DFT results

| formula | space group | case | method | remark | result | expt. |
|---|---|---|---|---|---|---|
| Mg4RhNi | I422 | (100) surface, 9.3 Å film | DFT-HSE06 | doubtful | N(E) within ~0.2 eV of EF 0.352 states/eV per atom | - |
| CoPt | P-3m1 | - | DFT-r2SCAN | - | N(E) within ~0.2 eV of EF 0.666 states/eV per atom; average band velocity magnitude at EF 5.102 10⁵ m/s; spin polarisation in the vicinity of the Fermi level -47.47 %; largest on-site spin moment 2.092 Bohr magnetons | CoPt (CuAuI type, P4/mmm): ordered moment 1.6 μB (for Co, ordered) |
| NiSi2 | - | (311) film, about 15 Å thick, with Ge for the outermost Si | DFT (LDA) | - | N(E) within ~0.2 eV of EF 0.201 states/eV per atom | - |
| BaMgAu2Zn (100) | I-4m2 | 4.3 Å thick film | DFT (LDA) | - | N(E) within ~0.2 eV of EF 0.376 states/eV per atom | - |
| YPdAs2 | P4/nmm | - | DFT-HSE06 | - | N(E) within ~0.2 eV of EF 0.567 states/eV per atom | - |
| NbCo2Al3 | P4/mmm | - | DFT-r2SCAN | - | N(E) within ~0.2 eV of EF 0.496 states/eV per atom | - |
| FePt2 | I4/mmm | - | PBEsol+SOC | - | N(E) within ~0.2 eV of EF 0.792 states/eV per atom; largest on-site spin moment 2.876 Bohr magnetons; maximum absolute local orbital moment 0.058 Bohr magnetons | - |
| Sc4CoNi3 | P4/mmm | (110) surface, 11.0 Å film | DFT-r2SCAN | doubtful | N(E) within ~0.2 eV of EF 0.593 states/eV per atom | - |
| Sc2GaSn3 | - | film with its surfaces parallel to the (001) planes, film thickness ~8 Å, plane indexed on the ordered lattice | DFT-PBEsol | doubtful | N(E) within ~0.2 eV of EF 0.735 states/eV per atom | - |
| ZrNiSi | Imm2 | - | DFT-PBEsol | - | N(E) within ~0.2 eV of EF 0.656 states/eV per atom; GH 98.60 GPa; polycrystalline Young's modulus (Hill) 247.7 GPa; VRH Poisson's ratio 0.256; longitudinal acoustic velocity (polycrystalline average) 6.696 km s⁻¹; aggregate shear-wave velocity VS 3.835 km s⁻¹ | - |
| Mg2Pd2In3 | C2/m | - | DFT-PBEsol | - | N(E) within ~0.2 eV of EF 0.277 states/eV per atom | - |
| Pd2SnSe3 (0001) | P-3m1 | 15.0 Å thick film | r2SCAN+SOC | - | N(E) within ~0.2 eV of EF 0.525 states/eV per atom | - |
| UWC2 (001) | Pnma | 16.5 Å thick film | DFT-HSE06 | - | N(E) within ~0.2 eV of EF 0.421 states/eV per atom | - |
| SrIrSi (100) | P4/nmm | 10.2 Å thick film | HSEsol | doubtful | N(E) within ~0.2 eV of EF 0.537 states/eV per atom | - |
| VPd (110) | Pnma | 5.9 Å thick film | DFT-PBEsol | - | N(E) within ~0.2 eV of EF 1.269 states/eV per atom; spin polarisation in the vicinity of the Fermi level 11.35 %; largest on-site spin moment 1.851 Bohr magnetons | - |
| RhCu2Al3 | P-3m1 | - | DFT-HSE06 | - | N(E) within ~0.2 eV of EF 0.181 states/eV per atom | - |
| SrAg2GaSn | Imm2 | - | r2SCAN+SOC | - | N(E) within ~0.2 eV of EF 0.446 states/eV per atom | - |
| YIrBi (10-10) | P-62m | 6.6 Å thick film | MS0 | - | N(E) within ~0.2 eV of EF 0.661 states/eV per atom | - |
| Pd3Se (100) | Cmcm | 3.8 Å thick film | DFT-HSE06 | - | N(E) within ~0.2 eV of EF 0.369 states/eV per atom | - |
| V2FeGa (110) | Ama2 | 9.3 Å thick film | DFT-HSE06 | - | N(E) within ~0.2 eV of EF 0.510 states/eV per atom | - |
| HfPt3Pd4 (010) | Immm | 9.9 Å thick film | DFT-PBEsol | - | N(E) within ~0.2 eV of EF 0.860 states/eV per atom | - |
| Zr2V3Ru (10-10) | P6_3/mmc | 9.0 Å thick film | SG4 | - | N(E) within ~0.2 eV of EF 1.329 states/eV per atom | - |
| Ca3AuIn3Ge2 (10-10) | P-62m | 19.0 Å thick film | vdW-DF2 | - | N(E) within ~0.2 eV of EF 0.340 states/eV per atom | - |
| Hf2O | - | (001) film, about 8 Å thick | DFT-HSE06 | - | N(E) within ~0.2 eV of EF 0.469 states/eV per atom | - |
| Pd5Au2Sb (100) | I4/mmm | 10.2 Å thick film | DFT-HSE06 | - | N(E) within ~0.2 eV of EF 0.322 states/eV per atom | - |
| LaSc2Ga4 (001) | Immm | 8.8 Å thick film | DFT-HSE06 | - | N(E) within ~0.2 eV of EF 0.354 states/eV per atom | - |
| ScAu2AgGa2 (11-20) | P-3m1 | 4.4 Å thick film | DFT-r2SCAN | - | N(E) within ~0.2 eV of EF 0.572 states/eV per atom | - |
| ScFeAl2 (110) | P4/mmm | 6.2 Å thick film | DFT-r2SCAN | - | N(E) within ~0.2 eV of EF 0.644 states/eV per atom; largest on-site spin moment 2.569 Bohr magnetons | - |
| Sr3In4Ge2 | C2/m | - | DFT-HSE06 | - | N(E) within ~0.2 eV of EF 0.173 states/eV per atom | - |
| CuS2 | R-3m | - | r2SCAN+D3(BJ)-ATM | - | N(E) within ~0.2 eV of EF 0.406 states/eV per atom; average band velocity magnitude at EF 6.380 10⁵ m/s | - |
| La2ZnSi (010) | P2_1/m | 6.2 Å thick film | DFT-PBEsol | - | N(E) within ~0.2 eV of EF 1.204 states/eV per atom | - |
| Zr2Rh2In (100) | P4/mbm | 3.7 Å thick film | MGGAC | - | N(E) within ~0.2 eV of EF 0.889 states/eV per atom | - |